Computed values

When LaTiTaIr2 (#119) is calculated with r2SCAN, the bulk modulus is 155 GPa.
We ran r2SCAN on VRh2Pd (#123) and found that its absorption of a small sphere in water (400 to 700 nm) is 7.2 μm²/μm³ and its absorption of a small sphere in water (700 to 1350 nm) is 2.2 μm²/μm³.
When NH4Sb(PO4)F·H2O (#2) is calculated with r2SCAN+rVV10, the nearest neighbours (H–O) is 0.98 Å, the nearest neighbours (N–H) is 1.02 Å, the nearest neighbours (P–O) is 1.54 Å, the nearest neighbours (H–F) is 1.76 Å and the nearest neighbours (Sb–F) is 1.96 Å.
We ran r2SCAN on Rb2Mg(SeO3)2 (#166) and found that its volume is 16 Å³/atom.
We ran r2SCAN+U on Ca2CrWO6 (#2) and found that its electron mass (at 5° from [110]) is 0.52 m_e, its electron mass (at 5° from [1−10]) is 0.78 m_e and its electron mass (normal to the ab plane) is 38 m_e.
We ran r2SCAN+U on TlMo(AsO4)2 (#2) and found that its hole mass (at 27° from [01−1]) is 2.2 m_e, its hole mass (at 15° from a) is 9.1 m_e and its hole mass (at 15° from [111]) is 12 m_e.
When SrCu2Zn5 (#71) is calculated with r2SCAN, the interband ε2 (0.5 eV) is 116, the interband ε2 (0.75 eV) is 66, the interband ε2 (1 eV) is 44, the interband ε2 (1.25 eV) is 35, the interband ε2 (1.5 eV) is 23 and the interband ε2 (2 eV) is 11.
We ran r2SCAN+rVV10 on PdC6N4H8Cl2 (P-1) and found that its electron density of states mass is 7.2 m_e, its effective density of conduction states at 300 K is 4.8e+20 per cm³, its distance to the next conduction band is 1.63 eV, its hole mass is 4.6 m_e, its hole density of states mass is 9.6 m_e and its effective density of valence states at 300 K is 7.5e+20 per cm³.
When CdSb-type zinc monoarsenide is calculated with r2SCAN, the field gradient Vzz (Zn) is -4.98 ×10²¹ V/m², the field gradient's asymmetry (Zn) is 0.92, the quadrupole coupling size (Zn) is 14.7 MHz, the highest NQR line (Zn) is 3.93 MHz, the field gradient Vzz (As) is 16.2 ×10²¹ V/m² and the field gradient's asymmetry (As) is 0.34.
When C10H8Ag3ClN2O4S2 (#15) is calculated with r2SCAN+rVV10, the mean Bader basin volume (Cl) is 5.5 Å³.
When Hf2Rh5Sb (#55) is calculated with r2SCAN, the nearest neighbours (Rh–Sb) is 2.64 Å and the nearest neighbours (Hf–Rh) is 2.68 Å.
We ran r2SCAN on HfCuAl (#38) and found that its nearest neighbours (Cu–Cu) is 2.48 Å, its nearest neighbours (Cu–Al) is 2.49 Å, its nearest neighbours (Hf–Cu) is 2.91 Å and its nearest neighbours (Hf–Al) is 2.96 Å.
When Y4AlTe (Pnma) is calculated with r2SCAN, the magnetisation is 0.024 T and the spin polarisation at Fermi level is -27 %.
We ran r2SCAN on Y3MgFe8 (R3m) and found that its states at the Fermi level is 0.64 per eV per atom.
We ran r2SCAN+rVV10 on TiCl4·5H2O (#15) and found that its electron density of states mass is 5.6 m_e, its effective density of conduction states at 300 K is 3.4e+20 per cm³, its distance to the next conduction band is 0.00 eV, its hole mass is 11 m_e, its hole density of states mass is 13 m_e and its effective density of valence states at 300 K is 1.2e+21 per cm³.
We ran r2SCAN on Cu5ZnP (#123) and found that its shear modulus is 48.3 GPa, its Young's modulus is 130 GPa, its Poisson ratio is 0.34, its density is 7.81 g/cm³, its hydrostatic bulk modulus is 138 GPa and its universal anisotropy index is 0.85.